Computed values

According to r²SCAN+D3(BJ), AuLiCl₂ (I-42d, tetragonal) has an electron effective mass of 0.43 m_e.
At the PBEsol level, La₂TeSeH₂ (P-6m2, hexagonal) shows an electron effective mass of 0.29 m_e.
At the r²SCAN+D3(BJ) level, VNa₂KSe₄ (I-42m, tetragonal) shows an electron effective mass of 1.08 m_e.
According to PBEsol, Na8SeO3 (Pm-3m) has an electron effective mass of 0.28 m_e.